Calculated properties

crystal & space group & functional & remark & net magnetization [Bohr magnetons per atom] \\
\hline
Sr8Mn2FeN8 & C2/m & DFT-r2SCAN & the magnetic order is undecided & 0.16 \\
CsNi2S2 & I4/mmm & DFT-r2SCAN & the magnetic order is undecided & 0.00 \\
rhombohedral Mg4AlSbTe4 & R3m & DFT-r2SCAN & - & 0.00 \\
NaSnC6 & P-3m1 & r²SCAN+rVV10 & - & 0.00 \\
rhombohedral KH3F4 & R-3c & DFT-PBE & - & 0.00 \\
orthorhombic KTh2Se6 & Immm & DFT-HSE06 & - & 0.00 \\
orthorhombic ThSnN3 & Pbam & DFT-r2SCAN & - & 0.00 \\
orthorhombic HgAu2S2 & Ibam & r²SCAN+rVV10 & - & 0.00 \\
orthorhombic K2CuO2 & Cmmm & r²SCAN+rVV10 & - & 0.00 \\
CuFeS2 & I-42d & r²SCANh & - & 0.00 \\
SiO2 & P4122 & DFT-r2SCAN & - & 0.00 \\
monoclinic LaBe2H7 & Pc & DFT-r2SCAN & - & 0.00 \\
rhombohedral manganese bismuth telluride & R-3m & DFT-r2SCAN & - & 0.00 \\
rhombohedral Cs2MnTe3O12 & R-3m & DFT-r2SCAN & - & 0.00 \\
hexagonal BaCdGe & P6_3/mmc & DFT-r2SCAN & - & 0.00 \\
cubic Sc5Mg3Ni2Cd2 & F-43m & DFT-r2SCAN & - & 0.00 \\